crystal & symmetry & case & method & phonon-limited resistivity at 300 K [μΩ cm] & mean free path of electrons at 300 K in r2SCAN, with any correction for spin-orbit coupling [nm] \\
\hline
Sc$_{2}$B$_{2}$O & R$\bar{3}$m & spin-orbit: if heavy & phonons alone in r2SCAN, at 300 K & 16.64 & 10.3 \\
ScTiB4 & P6/mmm & spin-orbit: if heavy & phonons alone in r2SCAN, at 300 K & 7.11 & 17.3 \\